DFT results

## HfZr2VO8 (space group P-4m2)
PET-OMat-S (machine-learned potential) results
remark: without LO-TO splitting
ω_max(Γ): 663 cm^-1

## MgMnOSe (space group Pm, no. 6), +2% biaxial strain in the (010) plane
PBE results
average volume per atom: 15.8 Å³ per atom